Calculated properties

formula; case; method; remark; result
O-vacancy defect near the interface of an amorphous HfO₂ film on amorphous InGaZn₄O₇; 1.8 Å into the amorphous InGaZn4O7 from interface 1, total charge 0, reaction: the O vacancy + H2 → 2 H on its cations; r2SCAN meta-GGA; "one path at one site in one model; more than one step, with one saddle converged; not checked against measurements"; ETS relative to neutral site + H₂(g) 1.41 eV
adsorbate-free (111) surface of CoSi₂ with Si/Co/Si as its top three atomic layers; Hf atom (bonded to 4 N, and to 3 Co of the surface) of intact adsorbed Hf(NMe2)4, areal coverage of 0.91 per square nanometer; r2SCAN on r2SCAN+rVV10 geometries; -; "Hf Bader charge (ground state) 2.16 e; final-state Bader charge of Hf, including the core-hole charge 1.86 e; core-hole-induced increase in the adsorbate's Bader electron count (overestimates CT) 1.09"
layered hexagonal Ga₀.₇₅Sc₀.₂₅N doped with 50 cat% Al, held flat; relaxed lattice parameters and positions (zero stress), one Al₂₄Sc₁₂Ga₁₂N₄₈ SQS, no configurational averaging; HSE06 on r2SCAN+rVV10 geometries; not checked against measurements; "valence-band maximum relative to that of the wurtzite phase, aligned at the anions 1.16 eV; CBM relative to wurtzite CBM (aligned at the anions) -0.15 eV"
amorphous multicomponent oxide with In, Ga and Zn cations in a mole ratio of 2:1:2; In atom (bonded to 4 O at 2.00 to 2.11 Å) (the lower in coupling of 2 such), quenched structure 1, no defects; HSE06 on r2SCAN geometries; "such values missed their lab check, which had only other elements; a learned potential made the glass"; nuclear quadrupole interaction constant C_Q(¹¹⁵In) -268 MHz